Calculated properties

crystal	method	remark	E_th (thermochemical, 0 K) [eV]
electron-induced dipolar dissociation of gaseous BH2(OH) into BH2⁺ and OH⁻	B2GP-PLYP-D3(BJ)//ωB97X-D3(BJ)	not checked against measurements	12.88
gas-phase dissociative ionization e⁻ + Mo(NtBu)2(NMe2)2 → Mo(NtBu)(NMe2)2 + NtBu⁺ (rearranged) + 2 e⁻	r²SCAN-D4//ωB97X-D3(BJ)	not checked against measurements; a ground state's spin is unsure	10.86
electron-impact cracking of GeFI2 gas to GeFI⁺ + I + 2e⁻	CCSD(T)//ωB97X-D3(BJ)	not checked against measurements	10.14
gas-phase dissociative ionization e⁻ + SnH(vinyl) → SnH + C2H3⁺ + 2 e⁻	CCSD(T)//ωB97X-D3(BJ)	not checked against measurements	11.36
the gas-phase ion-pair formation e⁻ + LaMeCl2 → LaCl2⁺ + CH3⁻ + e⁻	ωB97M-V//ωB97X-D3(BJ)	not checked against measurements	8.67
gas-phase dissociative electron attachment e⁻ + ZnMe(CH2tBu) → Zn(CH2tBu) + CH3⁻	r²SCAN-D4//ωB97X-D3(BJ)	not checked against measurements	3.01
the gas-phase dissociative electron attachment e⁻ + MoH(CO) → Mo(CO)⁻ + H	B2GP-PLYP-D3(BJ)//ωB97X-D3(BJ)	not checked against measurements; a ground state's spin is unsure	2.03
reaction AsOF2(g) + e⁻ → AsF2⁻(g) + O(g)	CCSD(T)//ωB97X-D3(BJ)	not checked against measurements	2.25
the gas-phase dissociative ionization e⁻ + SiHFBrI → SiHBrI + F⁺ + 2 e⁻	ωB97M-V//ωB97X-D3(BJ)	not checked against measurements	23.86
gas-phase dissociative electron attachment e⁻ + Mg(NMe2)(OH) → Mg(NMe2) + OH⁻	B2GP-PLYP-D3(BJ)//ωB97X-D3(BJ)	not checked against measurements	2.89
reaction SnFCl2(g) + e⁻ → SnFCl⁺(g) + Cl⁻(g) + e⁻	PBE0-D3(BJ)//ωB97X-D3(BJ)	not checked against measurements	8.60
reaction SiHCl(g) + e⁻ → SiH⁺(g) + Cl⁻(g) + e⁻	PBE0-D3(BJ)//ωB97X-D3(BJ)	not checked against measurements	8.94